First-principles data

With HSE06, we obtain for SrMnGe (P4/nmm) a calculated band gap Eg of 0.00 eV.
With revTPSS, we obtain for Ga substituting for As in Ni2As (Fm-3m) (25% Ga) an average DOS within approximately ±0.4 eV of the Fermi level of 0.700 states/eV per atom.
With r2SCAN+rVV10, we obtain for Zr substituting for Y in Y2CrAgC (P4/mmm) (1 in 12) a substitution energy of 0.34 eV.
Calculations on tetragonal Ti₂V₂Mn (#139) with PET-OMat-S (machine-learned potential) yield a V/N of 14.1 Å³/atom.